We ran r2SCAN+rVV10 on the reaction O-AlMeCl* + H2O → O-AlCl(OH)* + CH4 (co-reactant's ligand exchange; following O-H* + AlMe2Cl → O-AlMeCl* + CH4; the grafted Al is bonded to two O and one OH of the surface) on hydroxylated monoclinic-phase HfO2(001) at 7.6 bridging OH per nm² (1.06 nm² supercell) and found that its final length of the Al-O bond formed in the reaction is 1.72 angstrom and its final length of the H-O bond formed in the reaction is 0.96 angstrom.